r2SCAN with spin–orbit coupling predicts that electrons in SrTa2O6 (strontium metatantalate) (P-31m, #162) has a 300 K Seebeck coefficient when doped to 1e+18 carriers per cubic centimeter of -678 μV K⁻¹, a 300 K Seebeck coefficient when doped to 1e+19 carriers per cubic centimeter of -480 μV K⁻¹, a 300 K Seebeck coefficient when doped to 1e+20 carriers per cubic centimeter of -287 μV K⁻¹ and a 300 K Seebeck coefficient when doped to 1e+21 carriers per cubic centimeter of -128 μV K⁻¹.